Computed values

When substitutional P on the Rh site at the Σ3 (111)[11̄0] symmetric tilt grain boundary of CsCl-type RhAl (Rh-site substitution at the site of greatest compression, GB area per solute 0.61 nm²) is calculated with r2SCAN (remark: not checked against measurements; the solute relaxes over 1 Å off that site), the segregation energy E_seg (zero: solute substituting in bulk RhAl, negative: bound) is -2.20 eV.